Computed values

Within MACE-MPA-0 (machine-learned potential), Ru₂Pt in Immm is found to have a ΔEf of 0.03 eV per atom. Within PET-OMat-S+D3(BJ) (machine-learned potential), In5GaSe5S in Cm is found to have a ΔEf of -0.51 eV per atom. Sn₃PbGe₄Si₄ in P1 was studied in vdW-DF-C09, where its ΔEf equals 0.14 eV per atom. Measurements on TiO2 (phase not stated) find a formation enthalpy of -944.7 kJ/mol (298 K). Within MACE-MPA-0+D3(BJ) (machine-learned potential), titania-II is found to have a ΔEf of -3.21 eV per atom.